Formula	Symmetry	Theory	Result
Ba$_3$Pd$_2$Bi$_7$	Cmmm, No. 65	r2SCAN+rVV10	unscreened plasma energy of free electrons 3.62 eV; least unscreened plasma energy over polarisations 1.74 eV; lowest plasmon 10.45 eV; plasmonic quality −ε1/ε2 at 633 nm 0.23; sunlight absorbed by an opaque piece 40 %; daylight through a 10 nm film 28 %
Zr5RhSb3	P63/mcm	DFT-r2SCAN	unscreened plasma energy of free electrons 2.78 eV; least unscreened plasma energy over polarisations 2.25 eV; lowest plasmon 16.70 eV; sunlight absorbed by an opaque piece 45 %; daylight through a 10 nm film 24 %; width of hyperbolic range 0.00 eV
YAuIn	P-62m, No. 189	DFT-r2SCAN	unscreened plasma energy of free electrons 3.41 eV; least unscreened plasma energy over polarisations 1.73 eV; lowest plasmon 12.38 eV; sunlight absorbed by an opaque piece 42 %; daylight through a 10 nm film 25 %; width of hyperbolic range 0.30 eV
Y3PtZn3Si2	P-62m	DFT-r2SCAN	unscreened plasma energy of free electrons 2.82 eV; least unscreened plasma energy over polarisations 2.73 eV; lowest plasmon 14.52 eV; sunlight absorbed by an opaque piece 50 %; daylight through a 10 nm film 26 %; width of hyperbolic range 0.00 eV
Y$_3$Cu$_2$	Cmmm, No. 65	DFT-r2SCAN	unscreened plasma energy of free electrons 3.02 eV; least unscreened plasma energy over polarisations 2.53 eV; lowest plasmon 12.22 eV; plasmonic quality −ε1/ε2 at 633 nm 0.40; sunlight absorbed by an opaque piece 41 %; daylight through a 10 nm film 38 %
K$_2$FeIrO$_6$	Fm-3m, No. 225	r2SCAN+U	unscreened plasma energy of free electrons 1.80 eV; lowest plasmon 0.58 eV; width of clear window above plasmon 0.00 eV; sunlight absorbed by an opaque piece 66 %; daylight through a 10 nm film 46 %; mean interband ε2 from 800 to 2500 nm 9.4
Rh$_7$Pd	Fm-3m, No. 225	DFT-r2SCAN	unscreened plasma energy of free electrons 8.11 eV; lowest plasmon 8.87 eV; plasmonic quality −ε1/ε2 at 633 nm 1.3; sunlight absorbed by an opaque piece 16 %; daylight through a 10 nm film 11 %; mean interband ε2 from 800 to 2500 nm 69
Cs$_2$NaCaF$_6$	Fm-3m, No. 225	DFT-r2SCAN	unscreened plasma energy of free electrons 0.94 eV; lowest plasmon 1.04 eV; width of clear window above plasmon 8.78 eV; sunlight absorbed by an opaque piece 90 %; daylight through a 10 nm film 100 %; mean interband ε2 from 800 to 2500 nm 0.51
HfNiGa$_2$	I4mm, No. 107	DFT-r2SCAN	unscreened plasma energy of free electrons 1.64 eV; lowest plasmon 16.46 eV; sunlight absorbed by an opaque piece 46 %; daylight through a 10 nm film 19 %; width of hyperbolic range 0.00 eV; mean interband ε2 from 800 to 2500 nm 34
W$_2$Ga$_3$Al$_4$	C2/m, No. 12	DFT-r2SCAN	unscreened plasma energy of free electrons 3.13 eV; least unscreened plasma energy over polarisations 2.93 eV; lowest plasmon 18.00 eV; sunlight absorbed by an opaque piece 50 %; daylight through a 10 nm film 20 %; width of hyperbolic range 0.00 eV
Ba$_2$AuZn$_3$Ge$_4$	P-4m2, No. 115	DFT-r2SCAN	unscreened plasma energy of free electrons 4.09 eV; least unscreened plasma energy over polarisations 3.08 eV; lowest plasmon 12.10 eV; sunlight absorbed by an opaque piece 41 %; daylight through a 10 nm film 26 %; width of hyperbolic range 0.02 eV
YCu4P2	P42/mnm	DFT-r2SCAN	unscreened plasma energy of free electrons 4.24 eV; least unscreened plasma energy over polarisations 3.98 eV; lowest plasmon 17.00 eV; sunlight absorbed by an opaque piece 51 %; daylight through a 10 nm film 28 %; width of hyperbolic range 0.00 eV